DFT results

According to r²SCAN, Er2CuS (Cmcm) has a crystal density of 8.69 g/cm³, an E_hull (compound itself excluded from the hull) of -16 meV per atom and an electronic density of states at the Fermi level N(E_F) of 0.45 per eV per atom. At the r²SCAN level, Li2Cu3 (I4/mmm) shows a crystal density of 5.53 g/cm³, an E_hull (compound itself excluded from the hull) of 70 meV per atom, an atomization energy per atom of 2.94 eV atom⁻¹ and an electronic density of states at the Fermi level N(E_F) of 0.29 per eV per atom. At the r²SCAN+rVV10 level, Sc4GeTe3 (Pm-3m) shows a crystal density of 5.49 g/cm³, an E_hull (compound itself excluded from the hull) of 87 meV per atom, an atomization energy per atom of 4.77 eV atom⁻¹ and an electronic density of states at the Fermi level N(E_F) of 0.42 per eV per atom. According to r²SCAN, ordered Hf1.5Ti0.5N (Amm2) has a crystal density of 11.60 g/cm³, an E_hull (compound itself excluded from the hull) of 33 meV per atom, an atomization energy per atom of 6.96 eV atom⁻¹ and an electronic density of states at the Fermi level N(E_F) of 0.42 per eV per atom.